Cu4ScInAl2S4Se4 (space group C2) was studied in HSE06, where its computed band gap equals 2.19 eV. The (11-20) surface plane of Ba2AuCu (space group R3m) (slab thickness = 11.4 Å) was studied in HSE06, where its work function equals 2.52 eV. Within r²SCAN+D4, a neutral Ba-site vacancy (V_{Ba}) in BaZnO2 (barium zincate) (space group Cmcm) (32-atom simulation cell) is found to have a net spin moment of the cell of 2 μB and a largest spin moment on one atom of 0.183 μB. Within PBEsol, the (110) surface of Au3Sn2Bi2 (space group C2/m) (12.1 Å film) is found to have a surface energy of 0.66 J/m2.